BiHgRbBr$_{6}$ (P312), (11-20) slab, 3.7 Å film
functional: HSE
theoretical minimum direct band gap: 3.776 eV

La2Ag3InAl4 (P-4m2), neutral Ag-on-La antisite, 30-atom cell, from the pure elements
functional: r2SCAN+rVV10+SOC
remark: doubtful: it includes the strain energy of another functional's geometry
defect formation enthalpy ΔH$_{f}$: 3.81 eV

Fe$_{2}$YO$_{4}$ (P2/m)
functional: r2SCAN+rVV10
largest local magnetic moment (spin contribution): 3.673 μ_B

SnS2 (I-42d)
functional: MS0
volume: 29.6 Å^3/atom